DFT results

| formula | case | method | remark | result |
|---|---|---|---|---|
| NH₃/Ni(111), clean surface | coverage 1.20 per nm², intact | r²SCAN+rVV10 | - | shortest bond from adsorbate N to surface Ni 2.02 Å; largest change in N-H bond length on adsorption 0.003 Å |
| SiN(C(CH₃)(NCH₃))(CH₃) adsorbed on the Ni termination of δ-Ni₂Si(100) (unit cell with b < a < c) | - | rev-vdW-DF2 | the surface itself rearranges | shortest bond from adsorbate N to surface Ni 1.94 Å; shortest bond from adsorbate Si to surface Ni 2.30 Å; shortest bond from adsorbate Si to surface Si 2.40 Å; longest C-N bond length within the adsorbate 1.46 Å; C-C bond length within the adsorbate 1.50 Å; N-Si bond length within the adsorbate 1.79 Å |